Ni16CrSi7O32 (P-43m)
functional: r²SCAN+U
crystallographic density Dx: 5.35 g cm⁻³
E_compound − E_competing phases: 5 meV atom⁻¹

Co6AlGe (P4/mmm)
functional: r²SCAN
crystallographic density Dx: 8.32 g cm⁻³
E_compound − E_competing phases: 27 meV atom⁻¹
cohesive energy: 4.61 eV/atom
density of states at the Fermi energy: 0.39 per eV per atom

cubic Zn2Ti3O8
functional: r²SCAN+U
crystallographic density Dx: 4.54 g cm⁻³
E_compound − E_competing phases: -13 meV atom⁻¹
measured: density 4.52 g/cm³ (ordered spinel, X-ray density)

LiHf2N3 (C2/m)
functional: r²SCAN
crystallographic density Dx: 9.91 g cm⁻³
E_compound − E_competing phases: 43 meV atom⁻¹
cohesive energy: 6.55 eV/atom